| crystal | symmetry | theory | result |
|---|---|---|---|
| trigonal K₃Zn₂F₉ | #164 | r2SCAN meta-GGA | K 3p PDOS per atom integrated over occupied states 6.0; occupied K 3p band centre relative to EF -9.74 eV; Zn 3d PDOS per atom integrated over occupied states 9.7; occupied Zn 3d band centre relative to EF -4.70 eV; F 2p PDOS per atom integrated over occupied states 5.7; occupied F 2p band centre relative to EF -1.88 eV |
| C10H12AgN5O3 | C2/c | r²SCAN+rVV10 | N 2p PDOS per atom integrated over occupied states 3.5; occupied N 2p band center relative to the valence band maximum -5.73 eV; H 1s PDOS per atom integrated over occupied states 0.6; occupied H 1s band center relative to the valence band maximum -6.86 eV |
| orthorhombic Eu₂ThH₈ | #71 | r2SCAN meta-GGA | Eu 5d PDOS per atom integrated over occupied states 1.4; occupied Eu 5d band center relative to the valence band maximum -4.36 eV; Eu 4f PDOS per atom integrated over occupied states 6.8; occupied Eu 4f band center relative to the valence band maximum -0.23 eV; Th 6d PDOS per atom integrated over occupied states 2.4; occupied Th 6d band center relative to the valence band maximum -4.56 eV |
| ZrPdPt4 | C2/m | r2SCAN meta-GGA | Zr 4d PDOS per atom integrated over occupied states 2.8; occupied Zr 4d band centre relative to EF -3.47 eV; Pd 4d PDOS per atom integrated over occupied states 9.2; occupied Pd 4d band centre relative to EF -3.21 eV; Pt 5d PDOS per atom integrated over occupied states 9.0; occupied Pt 5d band centre relative to EF -3.24 eV |
| orthorhombic cobalt tellurite | #62 | r²SCAN+U | Co 3d PDOS per atom integrated over occupied states 7.2; occupied Co 3d band center relative to the valence band maximum -3.00 eV; Te 5s PDOS per atom integrated over occupied states 1.4; occupied Te 5s band center relative to the valence band maximum -8.30 eV; Te 5p PDOS per atom integrated over occupied states 1.9; occupied Te 5p band center relative to the valence band maximum -4.85 eV |
| trigonal lithium hexafluorostannate | #162 | r2SCAN meta-GGA | Sn 5s PDOS per atom integrated over occupied states 0.5; occupied Sn 5s band center relative to the valence band maximum -5.18 eV; Sn 5p PDOS per atom integrated over occupied states 0.7; occupied Sn 5p band center relative to the valence band maximum -2.88 eV; F 2p PDOS per atom integrated over occupied states 5.7; occupied F 2p band center relative to the valence band maximum -1.26 eV |
| monoclinic Ti₅Te₈ | #12 | r²SCAN+rVV10 | Ti 3d PDOS per atom integrated over occupied states 2.9; occupied Ti 3d band centre relative to EF -2.17 eV; Te 5s PDOS per atom integrated over occupied states 1.8; occupied Te 5s band centre relative to EF -11.53 eV; Te 5p PDOS per atom integrated over occupied states 4.4; occupied Te 5p band centre relative to EF -3.18 eV |
| monoclinic Sc₂SnTe₄ | #12 | r²SCAN+rVV10 | Sc 3d PDOS per atom integrated over occupied states 1.7; occupied Sc 3d band center relative to the valence band maximum -2.67 eV; Sn 5s PDOS per atom integrated over occupied states 1.9; occupied Sn 5s band center relative to the valence band maximum -6.23 eV; Sn 5p PDOS per atom integrated over occupied states 1.8; Te 5s PDOS per atom integrated over occupied states 1.8 |
| rhombohedral Na₃Ho₃HfS₈ | #166 | r2SCAN meta-GGA | Ho 5d PDOS per atom integrated over occupied states 1.8; Hf 5d PDOS per atom integrated over occupied states 2.5; S 3p PDOS per atom integrated over occupied states 4.8; occupied S 3p band center relative to the valence band maximum -1.72 eV |
| orthorhombic TiCu₅Zn₆ | #71 | r2SCAN meta-GGA | Ti 3d PDOS per atom integrated over occupied states 3.3; occupied Ti 3d band centre relative to EF -1.73 eV; Cu 3d PDOS per atom integrated over occupied states 9.8; occupied Cu 3d band centre relative to EF -3.53 eV; Zn 3d PDOS per atom integrated over occupied states 10; occupied Zn 3d band centre relative to EF -7.78 eV |
| rhombohedral Li₈HgGa₂ | #166 | r2SCAN meta-GGA | Hg 5d PDOS per atom integrated over occupied states 10; occupied Hg 5d band centre relative to EF -7.60 eV; Ga 4s PDOS per atom integrated over occupied states 1.4; occupied Ga 4s band centre relative to EF -5.93 eV; Ga 4p PDOS per atom integrated over occupied states 3.0; occupied Ga 4p band centre relative to EF -1.56 eV |
| Sc3Fe4Ge4 | Immm | r2SCAN meta-GGA | Ge 4p PDOS per atom integrated over occupied states 3.4; occupied Ge 4p band centre relative to EF -3.29 eV |
| BaSnAs2 | I4/mcm | r²SCAN+rVV10 | Ba 5p PDOS per atom integrated over occupied states 6.0; occupied Ba 5p band centre relative to EF -13.65 eV; Sn 5s PDOS per atom integrated over occupied states 1.3; occupied Sn 5s band centre relative to EF -7.87 eV; Sn 5p PDOS per atom integrated over occupied states 2.3; As 4s PDOS per atom integrated over occupied states 1.7 |
| tetragonal Zr₂RuCu | #123 | r2SCAN meta-GGA | Zr 4d PDOS per atom integrated over occupied states 3.1; occupied Zr 4d band centre relative to EF -2.42 eV; Ru 4d PDOS per atom integrated over occupied states 7.4; occupied Ru 4d band centre relative to EF -2.66 eV; Cu 3d PDOS per atom integrated over occupied states 9.6; occupied Cu 3d band centre relative to EF -3.44 eV |
| hexagonal Na₂Cu₂TeSe | #187 | r2SCAN meta-GGA | Cu 3d PDOS per atom integrated over occupied states 9.8; occupied Cu 3d band center relative to the valence band maximum -2.78 eV; Te 5s PDOS per atom integrated over occupied states 1.8; occupied Te 5s band center relative to the valence band maximum -12.11 eV; Te 5p PDOS per atom integrated over occupied states 5.0; occupied Te 5p band center relative to the valence band maximum -3.58 eV |
| orthorhombic Ca₃Cu₂ | #36 | r²SCAN+rVV10 | Cu 3d PDOS per atom integrated over occupied states 9.9; occupied Cu 3d band centre relative to EF -3.08 eV |
| orthorhombic Bi₃CrO₇ | #20 | r²SCAN+U | O 2p PDOS per atom integrated over occupied states 4.9; occupied O 2p band center relative to the valence band maximum -3.25 eV |
| orthorhombic MgPtTe₂ | #71 | r²SCAN+rVV10 | Pt 5d PDOS per atom integrated over occupied states 9.1; occupied Pt 5d band centre relative to EF -3.53 eV; Te 5s PDOS per atom integrated over occupied states 1.9; occupied Te 5s band centre relative to EF -11.37 eV; Te 5p PDOS per atom integrated over occupied states 4.5; occupied Te 5p band centre relative to EF -2.95 eV |
| monoclinic Sr₂CaAl₂Sb₄ | #12 | r²SCAN+rVV10 | Al 3p PDOS per atom integrated over occupied states 2.0; Sb 5s PDOS per atom integrated over occupied states 1.6; occupied Sb 5s band centre relative to EF -9.32 eV; Sb 5p PDOS per atom integrated over occupied states 4.3; occupied Sb 5p band centre relative to EF -2.54 eV |
| tetragonal La₂RhIrAs₂O₂ | #115 | r2SCAN meta-GGA | Ir 5d PDOS per atom integrated over occupied states 7.8; occupied Ir 5d band centre relative to EF -3.78 eV; As 4s PDOS per atom integrated over occupied states 1.6; occupied As 4s band centre relative to EF -12.40 eV; As 4p PDOS per atom integrated over occupied states 3.5; occupied As 4p band centre relative to EF -4.70 eV |
| monoclinic C₁₅H₁₆N₂O₂ | #4 | r²SCAN+rVV10 | C 2p PDOS per atom integrated over occupied states 2.7; occupied C 2p band center relative to the valence band maximum -5.54 eV; H 1s PDOS per atom integrated over occupied states 0.7; occupied H 1s band center relative to the valence band maximum -6.12 eV; O 2p PDOS per atom integrated over occupied states 4.4; occupied O 2p band center relative to the valence band maximum -4.51 eV |
| Ag4AuSb | Pm | r2SCAN meta-GGA | Sb 5p PDOS per atom integrated over occupied states 3.7; occupied Sb 5p band centre relative to EF -3.68 eV |
| C6H14ClNO3Zn | P-1 | r²SCAN+rVV10 | C 2p PDOS per atom integrated over occupied states 2.8; occupied C 2p band center relative to the valence band maximum -5.16 eV; O 2p PDOS per atom integrated over occupied states 4.8; occupied O 2p band center relative to the valence band maximum -3.82 eV; Cl 3p PDOS per atom integrated over occupied states 5.7; occupied Cl 3p band center relative to the valence band maximum -1.33 eV |
| tetragonal YNbSn | #129 | r2SCAN meta-GGA | Sn 5p PDOS per atom integrated over occupied states 3.1; occupied Sn 5p band centre relative to EF -2.45 eV |
| monoclinic Y₅Ru₄Si₁₄ | #14 | r2SCAN meta-GGA | Y 4d PDOS per atom integrated over occupied states 2.2; occupied Y 4d band centre relative to EF -2.81 eV; Ru 4d PDOS per atom integrated over occupied states 7.5; occupied Ru 4d band centre relative to EF -2.80 eV; Si 3p PDOS per atom integrated over occupied states 2.8; occupied Si 3p band centre relative to EF -3.47 eV |
| orthorhombic Mg₂CoZn | #44 | r2SCAN meta-GGA | Co 3d PDOS per atom integrated over occupied states 8.0; occupied Co 3d band centre relative to EF -2.20 eV; Zn 3d PDOS per atom integrated over occupied states 10; occupied Zn 3d band centre relative to EF -7.53 eV |
| orthorhombic La₃CuAg₂ | #65 | r2SCAN meta-GGA | La 5d PDOS per atom integrated over occupied states 2.3; occupied La 5d band centre relative to EF -1.73 eV; La 4f PDOS per atom integrated over occupied states 0.2; occupied La 4f band centre relative to EF -1.41 eV; Cu 3d PDOS per atom integrated over occupied states 9.7; occupied Cu 3d band centre relative to EF -3.05 eV |
| tetragonal V₂MoFe | #123 | r2SCAN meta-GGA | V 3d PDOS per atom integrated over occupied states 3.9; occupied V 3d band centre relative to EF -2.00 eV; Mo 4d PDOS per atom integrated over occupied states 5.5; occupied Mo 4d band centre relative to EF -2.46 eV; Fe 3d PDOS per atom integrated over occupied states 6.7; occupied Fe 3d band centre relative to EF -2.77 eV |
| trigonal CaLaIrO₆ | #163 | r2SCAN meta-GGA | O 2p PDOS per atom integrated over occupied states 4.8; occupied O 2p band centre relative to EF -2.64 eV |
| orthorhombic Ca₆Si₂Bi | #71 | r2SCAN meta-GGA | Si 3p PDOS per atom integrated over occupied states 4.0; occupied Si 3p band centre relative to EF -1.90 eV; Bi 6s PDOS per atom integrated over occupied states 1.9; occupied Bi 6s band centre relative to EF -10.87 eV; Bi 6p PDOS per atom integrated over occupied states 4.9; occupied Bi 6p band centre relative to EF -2.34 eV |
| cubic barium samarium niobate | #225 | r2SCAN meta-GGA | O 2p PDOS per atom integrated over occupied states 5.0; occupied O 2p band center relative to the valence band maximum -1.59 eV |
| tetragonal FeNi₃Pt₁₂ | #123 | r2SCAN meta-GGA | Fe 3d PDOS per atom integrated over occupied states 6.4; occupied Fe 3d band centre relative to EF -4.10 eV; Ni 3d PDOS per atom integrated over occupied states 8.7; occupied Ni 3d band centre relative to EF -1.97 eV; Pt 5d PDOS per atom integrated over occupied states 9.0; occupied Pt 5d band centre relative to EF -3.66 eV |